crystal	space group	case	method	remark	result
AlB₂N₂P	P3m1, no. 156	-	M06-SX	-	calculated band gap 1.7 eV
Zn₂CdMgO₄	R3m, no. 160	-	LDA+U	doubtful	mean electronic relative permittivity 4.843; long-wavelength refractive index (mean over directions) 2.201
Sn₃Bi₂As₆	R3m, no. 160	-	vdW-DF-cx	doubtful: it includes the strain energy of another functional's geometry	formation energy 0.0 eV/atom
Al₂IrCoBe₈	P4̄m2, no. 115	at 3 GPa	DFT-PBEsol	-	volume 9 Å³/atom